Crystal	Symmetry	Case	Functional	Remark	Isotropic hyperfine coupling constant of ¹⁷⁷Hf [MHz]	¹⁷⁷Hf dipolar HFC A_dip (A∥ = A_iso + 2A_dip) [MHz]
monoclinic HfO2	P21/c	interstitial F next to interstitial H, charge +1, spin 1/2, about C1 symmetry, nucleus: Hf with 7 O at 2.04 to 2.24 Å, 4.25 Å from the atom with the most spin	r2SCAN on HSE06 geometries	the isotropic part lacks core polarization	11.2	2.80
HfZrO₄	Pc	vacant Hf site, polar orthorhombic phase, Hf and Zr in alternate (001) planes, charge -3, spin 1/2, about C1 symmetry, nucleus: Hf with 7 O at 2.02 to 2.24 Å, 2.11 Å from the atom with the most spin	hybrid DFT (HSE06)	this charge is never the stable one; the isotropic part lacks core polarization	-21.1	1.02
zircon-type HfSiO₄	-	vacant O site, charge -1, spin 1/2, about Cs symmetry, nucleus: Hf with 7 O at 2.14 to 2.76 Å, with the most spin	hybrid DFT (HSE06)	hardly checked against measurements for such a metal; this charge is never the stable one; the orbital term is left out, and may be large; the isotropic part lacks core polarization	-51.2	-9.10